1. Ca1 O4 Ru1 (I41), neutral point defect Cu_i, 24 atoms per supercell, pure elements as reference: rMS-RPBEl (remark: doubtful: it includes the strain energy of another functional's geometry) defect formation energy 1.24 eV
2. Al1 In2 P1 Sb2 (P3m1), neutral point defect V_P (next to 4 In), 48 atoms per supercell, pure elements as reference: r²SCAN-L (remark: doubtful: it includes the strain energy of another functional's geometry) defect formation energy 1.81 eV
3. I4 S1 Tl6 (P4/mnc), neutral point defect V_Tl (site 2 of 2), 44 atoms per supercell, pure elements as reference: PBEsol defect formation energy 1.56 eV
4. Y5Rh2Pt (Fmmm), neutral Pt vacancy, 32-atom cell, from the pure elements: OFR2 (remark: doubtful: it includes the strain energy of another functional's geometry) defect formation energy 3.47 eV
5. Ca1 Mg5 Y4 (P4/mmm), neutral point defect Y_Mg (site 1 of 3), 40 atoms per supercell, pure elements as reference: r²SCAN defect formation energy 0.94 eV
6. Na2SrPbCl6 (R3), neutral Na-on-Sr antisite, 40-atom cell, from the pure elements: r²SCAN defect formation energy 4.86 eV
7. MgCoZn12 (C2/m), neutral Zn vacancy (site 2 of 4), 28-atom cell, from the pure elements: PBEsol defect formation energy 0.49 eV
8. As3 In8 P1 Sb4 (Pm), neutral point defect As_Sb (site 4 of 4), 32 atoms per supercell, pure elements as reference: PBEsol defect formation energy -0.24 eV
9. La2PdCu3As4 (P-4m2), neutral O interstitial, 30-atom cell, from the pure elements: HSE06 (remark: doubtful: it includes the strain energy of another functional's geometry) defect formation energy -1.52 eV
10. Mg4In4Sn (I4/mmm), neutral In-on-Mg antisite, 27-atom cell, from the pure elements: r²SCAN defect formation energy 0.25 eV
11. Ir1 Rh1 Ta1 Zn1 (I-4m2), neutral point defect Ta_Zn, 32 atoms per supercell, pure elements as reference: r²SCAN+SOC (remark: doubtful: it includes the strain energy of another functional's geometry) defect formation energy 0.90 eV
12. Co4 Mg1 S8 Zn1 (F-43m), neutral point defect V_S (next to 3 Co and 1 Mg), 28 atoms per supercell, pure elements as reference: PET-OMat-S (machine-learned potential) defect formation energy 2.18 eV
13. Cu2 Ge1 S4 Sr1 (P3221), neutral point defect S_i, 24 atoms per supercell, pure elements as reference: PET-OMat-S+D3(BJ) (machine-learned potential) defect formation energy 0.55 eV
14. Cu2 Ga1 Hf2 (P4/mbm), neutral point defect Cu_i, 30 atoms per supercell, pure elements as reference: vdW-DF-cx (remark: doubtful: it includes the strain energy of another functional's geometry) defect formation energy 0.57 eV
15. NbIrCu4 (F-43m), neutral Ir vacancy, 24-atom cell, from the pure elements: SCAN+rVV10 (remark: doubtful: it includes the strain energy of another functional's geometry) defect formation energy 3.73 eV
16. Cu1 Sb3 Zr2 (P-4m2), neutral point defect V_Sb (8-fold site), 24 atoms per supercell, pure elements as reference: PBEsol defect formation energy 3.50 eV